Calculated properties

According to r2SCAN meta-GGA, AlAs (F-43m) with Si on 3.12% of the Al sites (6.8×10²⁰ cm⁻³) (periodic array of neutral dopants, at the undoped r2SCAN lattice) (remark: not checked against measurements) has a difference in Fermi level depth in the conduction band (with SOC minus without, undoped host, rigid bands, equal electron count) of 0.000 eV.

According to r2SCAN meta-GGA, Br-substituted In$_{2}$O$_{3}$ (Ia-3, 2.08% of O atoms replaced, dopant density 9.5×10²⁰ cm⁻³) (neutral dopants arranged periodically, cell fixed to the undoped r2SCAN cell) (remark: not checked against measurements) has a difference in Fermi level depth in the conduction band (with SOC minus without, undoped host, rigid bands, equal electron count) of -0.001 eV.

At the r2SCAN meta-GGA level, CdTe (F-43m) with Br replacing 6.25% of the Te atoms (9.0×10²⁰ cm⁻³) (periodically repeated neutral impurities, r2SCAN+rVV10 lattice of the pure host) (remark: not checked against measurements) shows a difference in Fermi level depth in the conduction band (with SOC minus without, undoped host, rigid bands, equal electron count) of -0.003 eV.

According to r2SCAN meta-GGA, Si3Ge (P-4m2) with Sb on 1.56% of the Ge sites (1.9×10²⁰ cm⁻³) (ordered alloy, periodic array of neutral dopants, at the undoped r2SCAN lattice) (remark: not checked against measurements) has a difference in Fermi level depth in the conduction band (with SOC minus without, undoped host, rigid bands, equal electron count) of 0.000 eV.

At the r2SCAN meta-GGA level, ZnTe (F-43m) with Cu replacing 3.12% of the Zn atoms (5.6×10²⁰ cm⁻³) (periodically repeated neutral impurities, r2SCAN+rVV10 lattice of the pure host) (remark: not checked against measurements) shows a Δ(E$_{V}$ − E$_{F}$) due to SOC for the undoped host with rigid bands at the same hole concentration p of 0.132 eV.

According to r2SCAN meta-GGA, MgZnO2 (Pmc21) with Sb on 3.12% of the Zn sites (6.6×10²⁰ cm⁻³) (ordered alloy, periodic array of neutral dopants, at the undoped r2SCAN lattice, site symmetry m) (remark: not checked against measurements; another form is close in energy, and other methods may prefer it) has a difference in Fermi level depth in the conduction band (with SOC minus without, undoped host, rigid bands, equal electron count) of 0.000 eV.

At the r2SCAN meta-GGA level, GaAlAs$_{2}$ in the P-4m2 structure with 1.56% substitution of As by Si (3.4×10²⁰ cm⁻³) (ordered alloy, neutral dopants in a periodic supercell, undoped r2SCAN lattice parameters) (remark: not checked against measurements) shows a Δ(E$_{V}$ − E$_{F}$) due to SOC for the undoped host with rigid bands at the same hole concentration p of 0.074 eV.

According to r2SCAN meta-GGA, SnO$_{2}$ (P42/mnm) doped on the O site at an atomic ratio I/(I+O) of 3.12% (1.7×10²¹ cm⁻³) (periodic array of neutral dopants, at the undoped r2SCAN lattice, site symmetry m) (remark: not checked against measurements; the host is distorted throughout the cell; another form is close in energy, and other methods may prefer it) has a difference in Fermi level depth in the conduction band (with SOC minus without, undoped host, rigid bands, equal electron count) of -0.001 eV.

At the r2SCAN meta-GGA level, GaAlAs2 (P-4m2) with Cd on 12.5% of the Ga sites (1.4×10²¹ cm⁻³) (ordered alloy, periodic array of neutral dopants, at the undoped r2SCAN lattice) (remark: not checked against measurements) shows a Δ(E$_{V}$ − E$_{F}$) due to SOC for the undoped host with rigid bands at the same hole concentration p of 0.094 eV.

At the r2SCAN meta-GGA level, MgZnO2 (Pmc21) with Al on 3.12% of the Mg sites (6.6×10²⁰ cm⁻³) (ordered alloy, periodic array of neutral dopants, at the undoped r2SCAN lattice) (remark: not checked against measurements) shows a difference in Fermi level depth in the conduction band (with SOC minus without, undoped host, rigid bands, equal electron count) of 0.000 eV.